| Compound | Symmetry | Case | Theory | Result |
|---|---|---|---|---|
| CoFeF6 | P21/c | transition: Néel | r2SCAN+U fit to orders | Néel temperature in the mean-field approximation from a fit to the energies of magnetic configurations 544 K; θCW (fit to energies of magnetic configurations) -562 K; magnon band width W_mag (fit to spin configurations) 77 meV; magnon velocity from energy mapping 21.3 km/s |
| tetragonal Mn₂OI₂ | I4/mmm | transition: Néel | r2SCAN+U+rVV10 fit to orders, mean field | Néel temperature in the mean-field approximation from a fit to the energies of magnetic configurations 393 K |